Simulation summary

With r2SCAN, we obtain for the 57Fe Mössbauer spectrum of FeB2 in Pnma a δ(Fe) relative to α-Fe of 0.01 mm/s, a QS(Fe) of -0.29 mm/s, a Fe-site V_zz of -1.60 ×10²¹ V/m² and a η of the EFG at Fe of 0.81.
Calculations on the 57Fe Mössbauer spectrum of Na3LiFeH6 in R-3m with r2SCAN yield a δ(Fe) relative to α-Fe of 0.18 mm/s, a QS(Fe) of 0.00 mm/s, a Fe-site V_zz of -0.012 ×10²¹ V/m² and a η of the EFG at Fe of 0.00.
Calculations on 57Fe Mössbauer spectroscopy of FeIr5Al6 in #65 with r2SCAN yield a δ(Fe) relative to α-Fe of 0.42 mm/s, a QS(Fe) of -0.14 mm/s, a Fe-site V_zz of -0.82 ×10²¹ V/m² and a η of the EFG at Fe of 0.39.
Calculations on 57Fe Mössbauer spectroscopy of GdFeCoSi2 in #119 with r2SCAN yield a δ(Fe) relative to α-Fe of 0.10 mm/s, a QS(Fe) of 0.01 mm/s, a Fe-site V_zz of 0.085 ×10²¹ V/m², a η of the EFG at Fe of 0.00 and a Fe spin moment within the atomic sphere of 0.98 Bohr magnetons.